Formula; Space group; System; Theory; Remark; Result
indium gallium zinc oxide (InGaZnO4); No. 10; complex of the O self-interstitial and substitutional Al on the Zn site, Ga and Zn ordered in rows, charge -1, C1 symmetry, local vibrational mode: the 4th highest of 5 found about its light atoms; r2SCAN meta-GGA; "its lab check passed, but had no case like this; further local modes may be missing"; "harmonic frequency 766 cm⁻¹; ¹⁸O-labelled mode wavenumber in the harmonic approximation (label replacing the ¹⁶O of the defect) 763 cm⁻¹"
TaTiN2; No. 141; substitutional Ni on the Ti site, an ordered alloy; r2SCAN meta-GGA; not checked against measurements; solution energy of Ni relative to bulk Ni and bulk Ti 3.31 eV
Si(100)-2×1:H, with a single H on every dimer atom; -; reaction Si-H* + Si3H8 → Si-SiH3* + SiH3(SiH3), 1.18 nm² cell; ωB97M-V//r2SCAN+rVV10; not checked against measurements; "E(adsorbed products) − E(separated reactants) -0.55 eV; energy of the separated products relative to the separated reactants -0.27 eV; gaseous product desorption energy 0.28 eV"
initially bare bixbyite In2O3(111), after replacing 5.1 O per nm² by S; -; 1.78 nm² cell; r2SCAN+rVV10; from a provisional projection; "average S–In ICOHP of added S bonded to 3 In -4.23 eV; average covalent bond order ICOBI between S and In for newly added S bonded to 3 In 0.66"
wurtzite-structure GaN with 29.2% of its cation sites occupied by Sc; -; stress-free, one quasi-random Ga34Sc14N48 cell, single domain; r2SCAN+rVV10; not checked against measurements; "elastic stiffness constant C11 294 GPa; elastic stiffness constant C12 142 GPa; elastic stiffness constant C13 123 GPa; elastic stiffness constant C33 257 GPa; elastic stiffness constant C44 79 GPa"
am-SiO2 with a surface OH concentration of 4.1 per nm²; -; "Hf atom (in Br2Hf; bonded to 2 Br, and to 2 O of the surface) of the adsorbed product of the step O-H* + O-HfBr3* → (O)2HfBr2* + HBr (earlier: HfBr4 binds at O-H and loses Br as HBr), coverage 0.69 per nm²"; PBEsol ΔSCF on r2SCAN+rVV10 geometries; "its lab check passed, but had no case like this; one small patch, and a learned potential made the glass; the surface is metastable, as it has a lower form; its calibration, in a metal, may not carry over; the product may have lower forms; less sure for a transition metal in a compound"; Hf 4f7/2 core-level binding energy (CLBE, from the surface's pre-adsorption vacuum level, aligned to one measured peak) 22.77 eV
single gas-phase pair of neutral Cl and Hf atoms; -; lowest electronic state found; scalar-relativistic r2SCAN; -; "energy separation of the two lowest-lying electronic configurations found at an internuclear distance of 0.35 Å 0.07 eV; energy separation of the two lowest-lying electronic configurations found at an internuclear distance of 0.9 Å 0.58 eV; energy separation of the two lowest-lying electronic configurations found at an internuclear distance of 1 Å 0.68 eV; energy separation of the two lowest-lying electronic configurations found at an internuclear distance of 1.1 Å 0.61 eV; energy separation of the two lowest-lying electronic configurations found at an internuclear distance of 1.2 Å 0.13 eV; energy separation of the two lowest-lying electronic configurations found at an internuclear distance of 1.3 Å 0.47 eV"
amorphous In-Ga-Zn oxide (In:Ga:Zn = 2:2:1); -; "O atom (bonded to 2 In, 1 Ga and 1 Zn; to 1 In, 1 Ga and 1 Zn without the defect; 3.49 Å from the defect) at interstitial H (charge +1; as a hydroxyl; nearest metals Zn at 2.5 Å, Zn at 2.7 Å, Ga at 2.8 Å, In at 2.8 Å and In at 2.9 Å)"; LAK on r2SCAN geometries; "such values missed their lab check; a learned potential made the glass"; oxygen-17 quadrupolar coupling C_Q -2.76 MHz